Computed values

formula & space group & functional & result \\
\hline
K$_2$Cu$_3$Zn(PO$_4$)$_3$F & P2$_1$/m & r2SCAN+U & d$_{NN}$(P–O) 1.52 angstrom; d$_{NN}$(Cu–O) 1.90 angstrom; d$_{NN}$(Zn–O) 1.93 angstrom; d$_{NN}$(Cu–F) 1.94 angstrom; d$_{NN}$(K–F) 2.68 angstrom; d$_{NN}$(K–O) 2.76 angstrom \\
BaMgAs$_2$ & I4/mmm & r2SCAN+rVV10 & d$_{NN}$(Mg–As) 2.65 angstrom; As–As nearest-neighbor distance 2.99 angstrom; d$_{NN}$(Ba–As) 3.36 angstrom \\
LaMg$_2$Sn$_2$ & I4/mmm & DFT (r2SCAN) & Sn–Sn nearest-neighbor distance 2.86 angstrom; d$_{NN}$(Mg–Sn) 2.89 angstrom; d$_{NN}$(La–Sn) 3.54 angstrom \\
C2H12N6O8S2Zn & I-42d & r2SCAN+rVV10 & d$_{NN}$(N–H) 1.01 angstrom; d$_{NN}$(C–N) 1.33 angstrom; d$_{NN}$(O–S) 1.46 angstrom; d$_{NN}$(Zn–O) 1.94 angstrom \\
La4Ni3Zn & Pmm2 & DFT (r2SCAN) & d$_{NN}$(Ni–Zn) 2.63 angstrom; Ni–Ni nearest-neighbor distance 2.67 angstrom; d$_{NN}$(La–Ni) 2.85 angstrom \\
Y8Sc & I4/mmm & DFT (r2SCAN) & Y–Y nearest-neighbor distance 3.49 angstrom; d$_{NN}$(Y–Sc) 3.54 angstrom \\
Mn3Si3O10 & C2/c & r2SCAN+U & d$_{NN}$(Si–O) 1.61 angstrom; d$_{NN}$(Mn–O) 1.83 angstrom \\
Yb$_7$Al$_5$Ge$_8$ & C2/m & DFT (r2SCAN) & Ge–Ge nearest-neighbor distance 2.53 angstrom; d$_{NN}$(Al–Ge) 2.54 angstrom; d$_{NN}$(Yb–Ge) 2.90 angstrom \\